Q: What does DFT (r2SCAN) give for Na₃Y₂InO₆ in C2/m, no. 12?
A: The mean Bader basin volume (Na) is 8.3 Å³, the mean Bader basin volume (Y) is 12.3 Å³, the mean Bader basin volume (In) is 12.3 Å³ and the mean Bader basin volume (O) is 16.3 Å³.

Q: What does DFT (r2SCAN) give for V₂MnIr in F4̄3m, no. 216?
A: The bulk modulus is 195 GPa.